Simulation summary

crystal & symmetry & system & functional & result \\
\hline
monoclinic Y$_{6}$Bi$_{5}$S (yttrium bismuth sulfide) & No. 12 & - & PET-MAD-S 1.6 (machine-learned potential) & bulk modulus B 53 GPa \\
monoclinic Fe$_{10}$SnSi (iron tin silicide) & No. 12 & - & PBEsol+SOC & magnetization M 1.82 μB per atom \\
triclinic Sc$_{2}$InAl$_{2}$N$_{5}$ (scandium indium aluminum nitride) & No. 2 & - & N12 & directional harmonic mean hole mass ⟨1/m$_{h}$*⟩⁻¹ 0.523 m0 \\
orthorhombic GaBSb$_{2}$ & No. 39 & - & r2SCAN+rVV10 & theoretical VBM–CBM gap 0.00 eV \\
Hf2PtS6 & P-3m1 & - & LDA & directional harmonic mean hole mass ⟨1/m$_{h}$*⟩⁻¹ 0.956 m0 \\
triclinic Si$_{6}$CSn$_{4}$Ge & No. 1 & - & HSE06 & theoretical VBM–CBM gap 0.36 eV \\
orthorhombic SnSi$_{2}$O$_{6}$ & No. 21 & under biaxial strain of +1.2% in the (001) plane & PBEsol & electron effective mass 0.62 m0 \\
monoclinic Cd$_{2}$Ag$_{3}$LiGe$_{2}$S$_{4}$Se$_{4}$ & No. 5 & - & PET-MAD-S 1.6 (machine-learned potential) & minimum optical phonon frequency ω$_{min}$ at the Γ point (imaginary modes negative) 25.51 cm⁻¹ \\